Computed values

Calculations on Pd4Au2Ga [P1] with r²SCAN yield an energy of formation of -0.3 eV/atom. With r2SCAN+U, we obtain for Rb2Cu3RhF12 [#166] an energy of formation of -2.2 eV/atom. Calculations on Y2MgZrO6 [#14] with r²SCAN yield an energy of formation of -3.6 eV/atom. With r²SCAN, we obtain for TiTaSbO6 [P-31c] an energy of formation of -2.6 eV/atom. With r2SCAN+U, we obtain for Ba2Co(OH)6 [#14] an energy of formation of -1.7 eV/atom. With r²SCAN, we obtain for Sc3AgO [#140] an energy of formation of -1.5 eV/atom. With r²SCAN, we obtain for Ca6Au5Ga [#71] an energy of formation of -0.8 eV/atom. With r2SCAN+U+rVV10, we obtain for Ag3FeBr6 [#4] an energy of formation of -0.5 eV/atom. With r2SCAN+rVV10, we obtain for Ba4PdCuZn2 [#187] an energy of formation of -0.3 eV/atom. Calculations on CsBiCuBr6 [#1] with r2SCAN+U+rVV10 yield an energy of formation of -1.0 eV/atom. Calculations on Ti2MoAl2 [#12] with r²SCAN yield an energy of formation of -0.3 eV/atom. With r²SCAN, we obtain for SrIrF6·2H2O [#14] an energy of formation of -2.0 eV/atom.